Simulation summary

IrIn3 (space group Cmcm), Sn substituting for In (3-fold site), 1 in 18 by r²SCAN+SOC (remark: doubtful: it includes the strain energy of another functional's geometry) -> substitution energy 0.29 eV
Ga$_3$AlN$_2$As$_2$ (space group P3m1), silicon dopant on an arsenic site (Si$_\text{As}$) (next to 1 Al and 3 Ga), site fraction 1/8 by PET-OMat-S (machine-learned potential) -> substitution energy 0.90 eV